{"formula": "gaseous Y(MeCp)", "case": "name: (methylcyclopentadienyl)yttrium", "xc": "B2GP-PLYP-D3(BJ)//ωB97X-D3(BJ)", "remark": "not checked against measurements; a ground state's spin is unsure", "vertical ionization energy [eV]": 5.45, "adiabatic IE [eV]": 5.41, "vertical first electron affinity [eV]": 0.22}
{"formula": "gaseous Zn(SH)2", "case": "name: bis(sulfanyl)zinc", "xc": "B2GP-PLYP-D3(BJ)//ωB97X-D3(BJ)", "remark": "not checked against measurements", "vertical ionization energy [eV]": 9.78, "adiabatic IE [eV]": 9.58, "adiabatic electron affinity [eV]": 0.64, "anion vertical detachment energy [eV]": 1.73}
{"formula": "gaseous AlCl(PH3)", "case": "name: chloro(phosphine)aluminium", "xc": "B2GP-PLYP-D3(BJ)//ωB97X-D3(BJ)", "remark": "not checked against measurements", "vertical ionization energy [eV]": 8.31, "adiabatic IE [eV]": 7.47, "adiabatic electron affinity [eV]": 0.14, "anion vertical detachment energy [eV]": 0.50}
{"formula": "gaseous CF3I", "case": "name: trifluoroiodomethane", "xc": "CCSD(T)//ωB97X-D3(BJ)", "vertical ionization energy [eV]": 10.49, "adiabatic IE [eV]": 10.21}
{"formula": "gaseous GeCl2(NMe2)2", "case": "name: dichlorobis(dimethylamino)germane", "xc": "ωB97M-V//ωB97X-D3(BJ)", "remark": "not checked against measurements", "vertical ionization energy [eV]": 8.75, "adiabatic IE [eV]": 8.03, "adiabatic electron affinity [eV]": 0.92, "anion vertical detachment energy [eV]": 2.66}
{"formula": "gaseous CoCl(CO)3", "case": "name: tricarbonylchlorocobalt", "xc": "r²SCAN-D4//ωB97X-D3(BJ)", "remark": "not checked against measurements; a ground state's spin is unsure", "vertical ionization energy [eV]": 9.14, "adiabatic IE [eV]": 8.98, "adiabatic electron affinity [eV]": 2.41}
{"formula": "gaseous TeBr4", "case": "name: tellurium tetrabromide", "xc": "PBE0-D3(BJ)//ωB97X-D3(BJ)", "remark": "not checked against measurements", "vertical ionization energy [eV]": 9.43, "adiabatic IE [eV]": 9.13, "vertical first electron affinity [eV]": 2.17, "adiabatic electron affinity [eV]": 3.53, "anion vertical detachment energy [eV]": 4.25}
{"formula": "gaseous SbH2(SiH3)", "case": "name: dihydrido(silyl)antimony", "xc": "r²SCAN-D4//ωB97X-D3(BJ)", "remark": "not checked against measurements", "vertical ionization energy [eV]": 9.21, "adiabatic IE [eV]": 8.56}
{"formula": "gaseous Al(SiCl3)Cl2", "case": "name: dichloro(trichlorosilyl)aluminium", "xc": "PBE0-D3(BJ)//ωB97X-D3(BJ)", "remark": "not checked against measurements", "vertical ionization energy [eV]": 10.20, "adiabatic ionisation energy to the rearranged cation [eV]": 9.14, "vertical first electron affinity [eV]": 0.95, "adiabatic electron affinity [eV]": 1.93, "anion vertical detachment energy [eV]": 2.96}
{"formula": "gaseous SnCl3(OEt)", "case": "name: trichloro(ethoxo)tin", "xc": "PBE0-D3(BJ)//ωB97X-D3(BJ)", "remark": "not checked against measurements", "vertical ionization energy [eV]": 10.45, "vertical first electron affinity [eV]": 0.94, "adiabatic electron affinity [eV]": 2.26, "anion vertical detachment energy [eV]": 3.47}
{"formula": "gaseous ZrF2Cl", "case": "name: chlorodifluorozirconium", "xc": "ωB97M-V//ωB97X-D3(BJ)", "vertical ionization energy [eV]": 8.15}
{"formula": "gaseous In(CH2Ph)Cl2", "case": "name: (benzyl)dichloroindium", "xc": "ωB97M-V//ωB97X-D3(BJ)", "remark": "not checked against measurements", "vertical ionization energy [eV]": 8.71, "adiabatic IE [eV]": 8.25, "vertical first electron affinity [eV]": 0.44, "adiabatic electron affinity [eV]": 1.86, "anion vertical detachment energy [eV]": 2.86}
{"formula": "gaseous OsOCl4", "case": "name: tetrachlorooxoosmium", "xc": "B2GP-PLYP-D3(BJ)//ωB97X-D3(BJ)", "remark": "not checked against measurements", "vertical ionization energy [eV]": 10.07, "adiabatic IE [eV]": 10.02, "vertical first electron affinity [eV]": 3.01, "adiabatic electron affinity [eV]": 3.68, "anion vertical detachment energy [eV]": 3.87}
{"formula": "gaseous B(OEt)", "case": "name: ethoxoboron", "xc": "PBE0-D3(BJ)//ωB97X-D3(BJ)", "remark": "not checked against measurements", "vertical ionization energy [eV]": 8.88, "adiabatic IE [eV]": 8.60, "adiabatic electron affinity (AEA) with the anion as a loose complex of fragments [eV]": 0.84, "anion vertical detachment energy (anion consists of loosely bound fragments) [eV]": 2.62}
{"formula": "gaseous B(OiPr)3", "case": "name: triisopropoxyborane", "xc": "ωB97M-V//ωB97X-D3(BJ)", "remark": "not checked against measurements", "vertical ionization energy [eV]": 9.95, "adiabatic ionisation energy to the rearranged cation [eV]": 8.80}
{"formula": "gaseous InF3(NCMe)", "case": "name: (acetonitrile)trifluoroindium", "xc": "B2GP-PLYP-D3(BJ)//ωB97X-D3(BJ)", "remark": "not checked against measurements; an electronic state is unsure", "vertical ionization energy [eV]": 12.97}
{"formula": "gaseous EtCp", "case": "name: ethylcyclopentadienyl radical", "xc": "CCSD(T)//ωB97X-D3(BJ)", "remark": "not checked against measurements", "vertical ionization energy [eV]": 8.08, "vertical first electron affinity [eV]": 1.47, "anion vertical detachment energy [eV]": 1.91}
{"formula": "gaseous AlEt", "case": "name: ethylaluminium", "xc": "CCSD(T)//ωB97X-D3(BJ)", "vertical ionization energy [eV]": 7.66, "adiabatic IE [eV]": 7.57}
{"formula": "gaseous SeMe(SMe)", "case": "name: (methanethiolato)(methyl)selenium", "xc": "ωB97M-V//ωB97X-D3(BJ)", "remark": "not checked against measurements", "vertical ionization energy [eV]": 8.60, "adiabatic IE [eV]": 7.87, "adiabatic electron affinity [eV]": 0.36, "anion vertical detachment energy [eV]": 1.76}
{"formula": "gaseous ZnEt(OMe)", "case": "name: ethyl(methoxo)zinc", "xc": "ωB97M-V//ωB97X-D3(BJ)", "remark": "not checked against measurements", "vertical ionization energy [eV]": 9.39, "adiabatic IE [eV]": 8.96}
{"formula": "gaseous SH(OEt)", "case": "name: ethoxohydridosulfur", "xc": "ωB97M-V//ωB97X-D3(BJ)", "remark": "not checked against measurements", "vertical ionization energy [eV]": 9.43, "adiabatic IE [eV]": 8.65, "adiabatic electron affinity [eV]": 0.23}
{"formula": "gaseous Ir(PF3)4", "case": "name: tetrakis(trifluorophosphine)iridium", "xc": "ωB97M-V//ωB97X-D3(BJ)", "remark": "not checked against measurements", "vertical ionization energy [eV]": 8.11, "adiabatic IE [eV]": 6.97, "vertical first electron affinity [eV]": 2.89, "adiabatic electron affinity [eV]": 4.00, "anion vertical detachment energy [eV]": 4.87}
{"formula": "gaseous TiEtCl2", "case": "name: dichloro(ethyl)titanium", "xc": "r²SCAN-D4//ωB97X-D3(BJ)", "remark": "not checked against measurements", "vertical ionization energy [eV]": 7.55, "adiabatic IE [eV]": 7.38, "vertical first electron affinity [eV]": 0.76, "adiabatic EA with rearrangement of the anion [eV]": 1.27, "vertical detachment energy of the rearranged negative ion [eV]": 1.74}
{"formula": "gaseous ZnH", "case": "name: zinc monohydride", "xc": "ωB97M-V//ωB97X-D3(BJ)", "remark": "not checked against measurements", "vertical ionization energy [eV]": 7.86, "adiabatic IE [eV]": 7.82, "vertical first electron affinity [eV]": 0.71, "adiabatic electron affinity [eV]": 0.82, "anion vertical detachment energy [eV]": 0.93}
{"formula": "gaseous Cr(CO)2", "case": "name: dicarbonylchromium", "xc": "PBE0-D3(BJ)//ωB97X-D3(BJ)", "vertical ionization energy [eV]": 6.06, "adiabatic IE [eV]": 5.74}
{"formula": "gaseous Be(OH)2", "case": "name: dihydroxoberyllium", "xc": "PBE0-D3(BJ)//ωB97X-D3(BJ)", "remark": "not checked against measurements", "vertical ionization energy [eV]": 11.53, "adiabatic IE [eV]": 11.25}
{"formula": "gaseous NbO2Cl", "case": "name: chlorodioxoniobium", "xc": "B2GP-PLYP-D3(BJ)//ωB97X-D3(BJ)", "remark": "not checked against measurements; spin-contaminated", "vertical ionization energy [eV]": 11.48}
{"formula": "gaseous TaEtCl3", "case": "name: trichloro(ethyl)tantalum", "xc": "PBE0-D3(BJ)//ωB97X-D3(BJ)", "remark": "not checked against measurements", "vertical ionization energy [eV]": 7.11, "adiabatic ionisation energy to the rearranged cation [eV]": 6.62, "vertical first electron affinity [eV]": 1.10}
{"formula": "gaseous Mo(CF3)F5", "case": "name: pentafluoro(trifluoromethyl)molybdenum", "xc": "PBE0-D3(BJ)//ωB97X-D3(BJ)", "remark": "not checked against measurements", "vertical ionization energy [eV]": 11.94, "adiabatic ionisation energy to the rearranged cation [eV]": 8.29, "vertical first electron affinity [eV]": 3.42, "adiabatic electron affinity [eV]": 4.16, "anion vertical detachment energy [eV]": 4.99}
{"formula": "gaseous SnCp2", "case": "name: bis(cyclopentadienyl)tin", "xc": "B2GP-PLYP-D3(BJ)//ωB97X-D3(BJ)", "remark": "not checked against measurements", "vertical ionization energy [eV]": 7.76, "adiabatic ionisation energy to the rearranged cation [eV]": 7.32, "adiabatic EA with rearrangement of the anion [eV]": 0.33, "vertical detachment energy of the rearranged negative ion [eV]": 1.42}
{"formula": "gaseous Ir(OAc)3", "case": "name: tris(acetato)iridium", "xc": "B2GP-PLYP-D3(BJ)//ωB97X-D3(BJ)", "remark": "not checked against measurements", "vertical ionization energy [eV]": 8.05, "adiabatic IE [eV]": 7.89, "adiabatic electron affinity [eV]": 1.32, "anion vertical detachment energy [eV]": 3.08}
{"formula": "gaseous Ir(acac)", "case": "name: (acetylacetonato)iridium", "xc": "ωB97M-V//ωB97X-D3(BJ)", "remark": "not checked against measurements", "vertical ionization energy [eV]": 6.77, "adiabatic IE [eV]": 6.74, "vertical first electron affinity [eV]": 0.17}